DFT results

Within r2SCAN-D4/SMD//B3LYP-D4, neutral Si–O bond hydrolysis in Si(OSiH3)2F–OSiH3 (SiO2 cluster model) in water (in neat water with 3 additional explicit waters, associative route) (remark: this method missed its lab check) is found to have a ΔG for forming the fourth intermediate, an adduct, from the isolated reactants at 25 °C of 48.1 kJ/mol.
Within LC-ωPBE-D3(BJ)/SMD//B3LYP-D4, HF2⁻-induced splitting of Si(OH)F2-GeH3 (SiGe model cluster) at its Si–Ge bond under aqueous conditions (with 3 extra explicit water molecules and 1 M etchant, via an associative route) (remark: this method missed its lab check) is found to have a relative Gibbs energy of intermediate 4 with respect to the separated reactants, with the bond broken and a new group attached to the center, at 25 °C of 26.1 kJ/mol and a Gibbs free energy of the product complex relative to the separated reactants at 25 °C of -107.6 kJ/mol.
Within ωB97M-V/SMD//B3LYP-D4, the cleavage of the Si-N bond in Si(NH2)F2-N(SiH3)2 (Si3N4 cluster model) by aqueous HF in the presence of HCl (explicit solvation by 3 extra waters, 1 molar etchant in preassociated form, associative channel) (remark: this method missed its lab check) is found to have a ΔG for forming the fourth intermediate, an adduct, from the isolated reactants at 25 °C of -77.6 kJ/mol and a Gibbs free energy of the product complex relative to the separated reactants at 25 °C of -86.5 kJ/mol.